First-principles data

With MACE-MPA-0 (machine-learned potential), we obtain for SrBaBr2 (space group R-3m) (remark: doubtful: it relaxed to a cell whose proportions differ from the given one's by over 8%) a Voigt–Reuss–Hill shear modulus of 2.39 GPa, a Young's modulus E in the Hill approximation of 6.61 GPa, a C11 of 12.03 GPa, a C12 of 5.05 GPa, a C13 of 8.54 GPa and a C33 of 26.72 GPa. Calculations on AlCuSc2 (space group P4/mmm, #123) with HSE06 yield an average DOS within approximately ±0.2 eV of the Fermi level of 0.417 states/eV per atom, a ⟨vF⟩ of 5.462 10⁵ m/s, a Voigt–Reuss–Hill shear modulus of 54.28 GPa, a Young's modulus E in the Hill approximation of 134.1 GPa, a C11 of 135.5 GPa and a C12 of 50.86 GPa. With r2SCAN, we obtain for ordered V3Mo1.5W0.5 (space group Amm2, #38) an average DOS within approximately ±0.4 eV of the Fermi level of 1.031 states/eV per atom, a largest normal-mode wavenumber at the simulation cell's Brillouin-zone center of 297.2 cm-1 and a V3W2–V3Mo2 mixing energy (I4/mmm endmembers as reference) of 1.038 meV/atom. Calculations on BiLaO4 (space group I4_1/a, #88) (fixed LaSbO4 cell) with PBEsol (remark: without LO-TO splitting) yield an ω_max(Γ) of 626 cm-1. With PBEsol, we obtain for Mg3Zn2S3Se2 (space group R3m) a calculated lowest direct band-gap energy E_dir of 1.959 eV. With r2SCAN+SOC, we obtain for ZnMg5Te6 (space group P-31m, #162) a formation energy from the elements of -0.8 eV per atom. With HSEsol, we obtain for ordered HgSe0.6Te0.4 (space group C2/m, #12) a calculated band gap of 0.0 eV. With PBEsol, we obtain for MgS2 (space group Pa-3, #205) (ε_biax = -2% in the (001) plane) an atomic volume of 18 Å3/atom. With PBEsol+DMFT, we obtain for RhZr2Mg (space group P4mm, #99) (6 GPa) a maximum long-time d-shell magnetic moment in the paramagnetic phase of 0.026 μ_B, a highest instantaneous on-site magnetic moment of the d electrons of 1.125 μ_B and a QP mass enhancement of 1.015. With vdW-DF-cx, we obtain for Pt2WS2Se4 (space group P3m1, #156) a calculated band gap of 0.0 eV. Experimentally, unstrained SiC (6H, P63mc) has a static permittivity of 9.66. With r2SCAN, we obtain for 6H-SiC (space group P63mc) (+3% biaxial strain in the (11-20) plane, other dimensions held) a total (electronic + ionic) dielectric constant of 10. With HSE06, we obtain for CsGeBr3 (space group Pnma) a calculated band gap of 3.3 eV. Calculations on diamond-cubic Ge (space group Fd-3m) (at 2 GPa) with LDA yield a calculated band gap of 0.4 eV. With HISS+SOC, we obtain for Sb3GaP4 (space group P3m1) an atomic volume of 31 Å3/atom. With HISS, we obtain for AlGa4As3N2 (space group C2, #5) a calculated lowest direct band-gap energy E_dir of 2.057 eV. With HSE06, we obtain for InSc3O6 (space group R-3, #148) a calculated lowest direct band-gap energy E_dir of 5.841 eV. With r2SCAN+rVV10, we obtain for ZrNiCu4 (space group F-43m) a formation energy from the elements of -0.2 eV per atom. When CaSnO3 (orthorhombic perovskite, Pnma) is measured, the band gap is 4.4 eV. Calculations on cubic perovskite CaSnO3 (space group Pm-3m) with r2SCAN+D3(BJ)-ATM yield a calculated band gap of 2.7 eV. Calculations on GaAgZr4 (space group I422, #97) with PET-OMat-S (machine-learned potential) yield a C44 of 39.28 GPa, a Poisson's ratio (Voigt–Reuss–Hill average) of 0.372, a longitudinal sound speed in the polycrystalline material of 4.315 km s⁻¹, a transverse wave speed cT in a polycrystalline solid of 1.950 km s⁻¹ and an elastic Debye temperature θD of 237.2 K. Calculations on Al3Cu3Pt2 (space group P-62m, #189) with SevenNet-l3i5 (machine-learned potential) (remark: without LO-TO splitting) yield an ω_max(Γ) of 349 cm-1. With SevenNet-l3i5 (machine-learned potential), we obtain for Zr2Cr3Ir (space group R-3m) a C44 of 42.38 GPa, a Poisson's ratio (Voigt–Reuss–Hill average) of 0.386, a longitudinal sound speed in the polycrystalline material of 5.092 km s⁻¹, a transverse wave speed cT in a polycrystalline solid of 2.196 km s⁻¹ and an elastic Debye temperature θD of 295.2 K. In the lab, unstrained HfN (Fm-3m) shows a band gap of 0 eV (a metal, no gap). Calculations on rock-salt HfN (space group Fm-3m) (+3.6% shear strain between [001] and [110]) with HSE06 yield a calculated band gap of 0.0 eV. With vdW-DF3-opt2, we obtain for ordered Ge0.7Si0.3 (space group Imm2, #44) (remark: doubtful: it includes the strain energy of another functional's geometry) a formation energy from the elements of 0.0 eV per atom. Calculations on KTaO3 (space group Pm-3m) with r2SCAN (remark: doubtful: two programs disagree under PBEsol) yield a wavenumber of the lowest-lying optical phonon at the Brillouin zone centre (negative if imaginary) of 18.10 cm-1.